Computed values

Pbcn HfO₂ (111) slab in vacuum (5 cation layers), indexed on a 4.9 × 5.7 × 5.2 Å cell, at -1.5% biaxial strain, bare; r2SCAN on r2SCAN+rVV10 geometries (remark: not checked against measurements; the film left that phase as it relaxed, and what it became depends on the search); slab excess energy over the equally strained bulk, divided by the combined area of both faces 1.261 J/m²; ΔE vs. unstrained bulk m-phase (P21/c) 483.8 meV per cation; vacuum-level difference ΔE_vac between the two sides (absolute value) 0.00 eV